Simulation summary

When the (001) surface of Mn₃Al₅ (space group No. 139) is calculated with r²SCAN, the surface energy is 1.58 J/m2. We ran r²SCAN on the (110) surface of Nb₅V₂N₈ (space group No. 63) and found that its surface energy is 2.24 J/m2. We ran r²SCAN on the (001) surface of WFe₂CoP₂ (space group No. 31) and found that its surface energy is 2.17 J/m2. We ran r²SCAN on the (100) surface of V₄AlC₄ (space group No. 87) and found that its surface energy is 1.94 J/m2. We ran GGA-PBEsol on the (121) surface of Sc₂Nb₃Mn₉Al (space group No. 74) and found that its surface energy is 2.87 J/m2. When the (102) surface of Zr₄V₃CrAs₄ (space group No. 6) is calculated with r²SCAN, the surface energy is 1.92 J/m2. We ran r2SCAN+rVV10 on the (102) surface of CuMgZnInSe₄ (space group No. 82) and found that its surface energy is 0.59 J/m2. When the (100) surface of CaSmAlTiO6 (space group Pc) is calculated with r²SCAN, the surface energy is 1.57 J/m2.